Mo(110) with adsorbed CH₂CHCHCH₂ by detailed balance with unit sticking on optB88-vdW//rev-vdW-DF2 (remark: the same calculation in rev-vdW-DF2 missed its lab check on binding energies) => log10(kd/s⁻¹) for desorption at 200 °C -10.7, log10(kd/s⁻¹) for desorption at 300 °C -5.6, log10(kd/s⁻¹) for desorption at 400 °C -2.0
Zn(C2H5)(hfac) adsorbed on Ru(0001), hfac: hexafluoroacetylacetonate by detailed balance with unit sticking on r²SCAN+rVV10//rev-vdW-DF2 (remark: the same calculation in rev-vdW-DF2 missed its lab check on binding energies) => log10(kd/s⁻¹) for desorption at 200 °C -19.5, log10(kd/s⁻¹) for desorption at 300 °C -12.6, log10(kd/s⁻¹) for desorption at 400 °C -7.8